Simulation summary

When a (10-10)-oriented surface of CaMgCu (space group P-62m) (13.0 Å thick) is calculated with HSE (remark: doubtful: it includes the strain energy of another functional's geometry), the surface energy is 0.79 J/m².
We ran r²SCAN on a (010)-oriented surface of Zr2Ti3RuN6 (space group C2/m) (13.8 Å thick) and found that its surface energy is 2.55 J/m².
When a (100)-oriented surface of rutile vanadium dioxide (space group P4_2/mnm) (4.5 Å thick) is calculated with GGA-PBEsol, the surface energy is 0.83 J/m².
When a (001)-oriented surface of Ca3Y (space group P4/nmm) (21.5 Å thick) is calculated with SevenNet-l3i5 (machine-learned potential), the surface energy is 0.30 J/m².
We ran GGA-PBEsol on a (10-10)-oriented surface of MgLaAg2 (space group P6_3/mmc) (12.5 Å thick) and found that its surface energy is 1.20 J/m².
When a (010)-oriented surface of Ti2VN3 (space group P2_1/m) (8.8 Å thick) is calculated with PET-OMAD-S (machine-learned potential), the surface energy is 2.68 J/m².
When a (11-20)-oriented surface of InAlPSb (space group R3m) (10.5 Å thick) is calculated with r²SCAN, the surface energy is 0.31 J/m².
When the (110) surface of MoAs2 (space group C2/m) (9.1 Å film) is calculated with HSE (remark: doubtful: it includes the strain energy of another functional's geometry), the surface energy is 1.26 J/m².
We ran HISS on the (11-20) surface of CaY3 (space group P-6m2) (3.6 Å film) (remark: doubtful: it includes the strain energy of another functional's geometry) and found that its surface energy is 0.90 J/m².
When the (101) surface of Fe2Si (space group P4/mmm) (10.5 Å film) is calculated with vdW-DF2 (remark: doubtful: it includes the strain energy of another functional's geometry), the surface energy is 1.85 J/m².
We ran HSE on a (101)-oriented surface of L10 VPt (6.6 Å thick) (remark: doubtful: it includes the strain energy of another functional's geometry) and found that its surface energy is 2.57 J/m².
We ran GGA-PBEsol on the (010) surface of BaCu2Te2 (space group Pnma) (8.8 Å film) and found that its surface energy is 0.49 J/m².
We ran BLYP on a (110)-oriented surface of FePd2Au (space group P4/mmm) (7.8 Å thick) (remark: doubtful: it includes the strain energy of another functional's geometry) and found that its surface energy is 0.96 J/m².
When a (010)-oriented surface of K2HgTe2 (space group C2/m) (14.1 Å thick) is calculated with LDA (remark: doubtful: it includes the strain energy of another functional's geometry), the surface energy is 0.16 J/m².
When a (100)-oriented surface of VRh (space group Cmmm) (8.6 Å thick) is calculated with BEEF-vdW (remark: doubtful: it includes the strain energy of another functional's geometry), the surface energy is 2.77 J/m².
We ran rMS-RPBEl on a (110)-oriented surface of Pd3Zn2O8 (space group C2/m) (10.0 Å thick) (remark: doubtful: it includes the strain energy of another functional's geometry) and found that its surface energy is 1.04 J/m².
When a (10-10)-oriented surface of Y3IrAu2In3 (space group P-62m) (19.8 Å thick) is calculated with r²SCAN, the surface energy is 1.32 J/m².
We ran HISS on a (010)-oriented surface of Cs2PdSb2 (space group Cmcm) (15.1 Å thick) (remark: doubtful: it includes the strain energy of another functional's geometry) and found that its surface energy is 0.15 J/m².
When a (110)-oriented surface of Hf3RuPd2 (space group P4/mmm) (9.0 Å thick) is calculated with r²SCAN, the surface energy is 1.70 J/m².
We ran MS-PBEl on a (100)-oriented surface of AuAg2Sn (space group I-4m2) (6.5 Å thick) (remark: doubtful: it includes the strain energy of another functional's geometry) and found that its surface energy is 0.75 J/m².
When a (101)-oriented surface of Nb3B2 (space group P4/mbm) (4.3 Å thick) is calculated with HISS (remark: doubtful: it includes the strain energy of another functional's geometry), the surface energy is 3.78 J/m².
When a (010)-oriented surface of Sc3In2Te6 (space group C2/m) (12.3 Å thick) is calculated with GGA-PBEsol, the surface energy is 0.67 J/m².
When a (100)-oriented surface of ScNiC2 (space group P4/nmm) (10.0 Å thick) is calculated with MACE-MPA-0 (machine-learned potential), the surface energy is 1.72 J/m².
When the (110) surface of Nb4Ru5Zn (space group P4/mmm) (4.4 Å film) is calculated with HSE (remark: doubtful: it includes the strain energy of another functional's geometry), the surface energy is 2.19 J/m².